compound  system  functional  result
gaseous RhCp(NH3)  name: ammine(cyclopentadienyl)rhodium  ωB97M-V without VV10//ωB97X-D3(BJ)  dipole moment 5.07 D
gaseous MoO2I  -  PBE0-D3(BJ)  dipole moment 2.26 D; HOMO energy -7.45 eV; calculated HOMO-LUMO gap 3.51 eV; zero-point energy 17.2 kJ/mol; standard entropy at 298 K 340 J/(mol K)
gaseous [BH2F]2  -  PBE0-D3(BJ)  dipole moment 1.63 D; HOMO energy -9.83 eV; calculated HOMO-LUMO gap 9.41 eV; zero-point energy 137.5 kJ/mol; standard entropy at 298 K 281 J/(mol K); harmonic wavenumber of the strongest infrared band 1679 cm-1
gaseous PCl2I  -  PBE0-D3(BJ)  dipole moment 0.39 D; HOMO energy -7.76 eV; calculated HOMO-LUMO gap 5.45 eV; zero-point energy 11.1 kJ/mol; standard entropy at 298 K 342 J/(mol K); harmonic wavenumber of the strongest infrared band 505 cm-1
gaseous LaCl3(OMe2)  name: trichloro(dimethyl ether)lanthanum  ωB97M-V without VV10//ωB97X-D3(BJ)  dipole moment 4.86 D
gaseous VO(OMe)3  -  PBE0-D3(BJ)  dipole moment 0.50 D; HOMO energy -7.92 eV; calculated HOMO-LUMO gap 6.22 eV; zero-point energy 340.2 kJ/mol; standard entropy at 298 K 445 J/(mol K); harmonic wavenumber of the strongest infrared band 1143 cm-1
gaseous Zr(CH2tBu)Cl3  name: trichloro(neopentyl)zirconium  ωB97M-V without VV10//ωB97X-D3(BJ)  dipole moment 2.22 D
gaseous [AlHCl2]2  -  PBE0-D3(BJ)  dipole moment 0.01 D; HOMO energy -9.15 eV; calculated HOMO-LUMO gap 8.24 eV; zero-point energy 57.2 kJ/mol; standard entropy at 298 K 405 J/(mol K); harmonic wavenumber of the strongest infrared band 609 cm-1
gaseous Si(CH2)(CH3)2(N(CH3)2)  -  ωB97X-D3(BJ)  dipole moment 0.34 D
gaseous InH3(py)  py: pyridine  PBE0-D3(BJ)  dipole moment 6.32 D; HOMO energy -7.07 eV; calculated HOMO-LUMO gap 5.20 eV; zero-point energy 285.3 kJ/mol; standard entropy at 298 K 370 J/(mol K); harmonic wavenumber of the strongest infrared band 1755 cm-1
gaseous Al(NH2)2  name: diamidoaluminium  ωB97M-V without VV10//ωB97X-D3(BJ)  dipole moment 0.55 D
single gas-phase pair of neutral B and V atoms  sign convention: + for a positive V end, state: lowest found  scalar-relativistic r2SCAN  dipole moment (1.4 Å apart) 5.35 D; dipole moment (1.5 Å apart) 5.64 D; dipole moment (1.6 Å apart) 5.93 D
gaseous Co(OSi(OH)3)(CO)2  -  ωB97X-D3(BJ)  dipole moment 1.70 D
gaseous Sn(OEt)4  -  PBE0-D3(BJ)  dipole moment 0.01 D; HOMO energy -7.68 eV; calculated HOMO-LUMO gap 6.63 eV; zero-point energy 736.0 kJ/mol; standard entropy at 298 K 598 J/(mol K); harmonic wavenumber of the strongest infrared band 1128 cm-1
single gas-phase pair of neutral Sc and Zn atoms  sign convention: + for a positive Zn end, state: lowest found  scalar-relativistic r2SCAN  dipole moment (1.8 Å apart) -1.20 D; dipole moment (2 Å apart) -1.15 D; dipole moment (2.2 Å apart) -1.25 D; dipole moment (2.4 Å apart) -1.41 D; dipole moment (2.6 Å apart) -1.54 D
gaseous W(C6H9)(C5H5)(CO)2 (C6H9 has SMILES C1=CCCC[CH-]1)  from the crystal with space group P21/c, 4 formula units per primitive cell, hypothetical packing copied from the Cr analogue  rev-vdW-DF2  dipole moment 4.84 D; mean W-C bond length 2.265 Å